Calculated properties

We ran r2SCAN+rVV10 with HSE06 band edges on ZnO(10-10) covered by KI(100) and found that its E_v(KI) - E_v(ZnO) is -0.245 eV and its E_c(KI) - E_c(ZnO) is 1.94 eV.

When Fm-3m Al(111) on Fm-3m Ar(111) is calculated with r2SCAN+rVV10 with HSE06 band edges (remark: this method failed a lab check: a barrier's change between two metals on one substrate), the n-type SBH is 3.46 eV and the p-type SBH is 6.95 eV.

We ran r2SCAN+rVV10 with HSE06 band edges on GaAs(100) covered by CaSe(100), coincidence cell 2 and found that its E_v(CaSe) - E_v(GaAs) is -1.18 eV and its E_c(CaSe) - E_c(GaAs) is 0.360 eV.

We ran r2SCAN+rVV10 with HSE06 band edges on BaB2Se6(001) covered by CaP(10-10) and found that its E_v(CaP) - E_v(BaB2Se6) is 1.28 eV and its E_c(CaP) - E_c(BaB2Se6) is -0.285 eV.

We ran r2SCAN+rVV10 with HSE06 band edges on MoSe2(0001) covered by InS(010) and found that its E_v(InS) - E_v(MoSe2) is -1.32 eV and its E_c(InS) - E_c(MoSe2) is -0.830 eV.

When ordered CdTe0.75Se0.25 in #25 is calculated with HSE06, the calculated band gap is 1.39 eV.

When Ge/Si0.03125Ge0.84375Sn0.125 on a (001) Si0.03125Ge0.96875 substrate is calculated with HSE06 + SOC, the E_c(Si0.03125Ge0.84375Sn0.125) - E_c(Ge) is -0.0534 eV, the E_v(Ge) - E_v(Si0.03125Ge0.84375Sn0.125) is -0.230 eV, the calculated E_g(Ge) is 0.714 eV and the calculated E_g(Si0.03125Ge0.84375Sn0.125) is 0.431 eV.

We ran r²SCAN on Rh3Cu on amorphous ZrO2 (remark: a learned potential made the glass; this method failed a lab check: effective work function on HfO₂) and found that its effective work function is 4.58 eV.

In experiments on RuSi (phase not stated), the formation enthalpy is -67 kJ/mol (298 K). When B20 RuSi is calculated with r²SCAN, the enthalpy of formation is -0.65 eV per atom.

We ran r2SCAN+rVV10 on a MoSi2(001)/SiB3(100) junction, coincidence cell 2 and found that its shortest distance across the interface is 2.03 Å and its dipole-induced potential shift at the interface is -0.682 eV.

We ran r2SCAN+rVV10 on a NbSe2(0001)/Si(110) junction, coincidence cell 3 (remark: this method failed a lab check: work of separation) and found that its interfacial work of separation is 0.905 J/m2.

When Pt(111)/SrHfO3(001) is calculated with r2SCAN+rVV10, the interfacial distance is 1.99 Å.

We ran r2SCAN+rVV10 on an AlAs(110)/BP(110) junction and found that its interfacial work of separation is 1.62 J/m2, its shortest distance across the interface is 2.07 Å and its dipole-induced potential shift at the interface is -1.01 eV.

We ran r2SCAN+rVV10 on a ThN(111)/TmIn3(111) junction and found that its interfacial work of separation is 2.24 J/m2, its shortest distance across the interface is 3.22 Å and its contact potential difference Φ(ThN) − Φ(TmIn3) is -0.415 eV.

When an In(110)/Co2MnSi(111) junction, coincidence cell 4 is calculated with r2SCAN+rVV10, the interfacial work of separation is 3.02 J/m2, the shortest distance across the interface is 2.49 Å and the contact potential difference Φ(In) − Φ(Co2MnSi) is 0.243 eV.

We ran r2SCAN+rVV10 on an In(110)/HfMo2(100) junction and found that its interfacial work of separation is 3.33 J/m2, its shortest distance across the interface is 2.86 Å and its contact potential difference Φ(In) − Φ(HfMo2) is 0.321 eV.